Within HISS+SOC, Zr8AgAuIn2 (C2/m) (+2% biaxial strain in the (001) plane) is found to have a volume of 21.7 Å³ per atom.